Computed values

Task: estimate the r2SCAN+U result for Bi2CuFeO6 (R3, No. 146).
Answer: calculated density 8.69 g/cm³ and energy above the convex hull of competing phases 63 meV atom⁻¹

Measurements on WP (MnP-type, Pnma) find a density of 12.3 g/cm³.
Task: estimate the r2SCAN meta-GGA result for WP (I4_1md, No. 109).
Answer: calculated density 12.32 g/cm³, E_coh per atom 6.06 eV atom⁻¹ and density of states at the Fermi level 0.528 per eV per atom

Q: What does r2SCAN+U give for NiWO4 (P2/c)?
A: The calculated density is 7.91 g/cm³ and the energy above the convex hull of competing phases is -62 meV atom⁻¹.

Q: What does r2SCAN meta-GGA give for the (11-20) surface plane of alpha-Cr5Al8?
A: The surface energy per unit area is 1.4 J/m².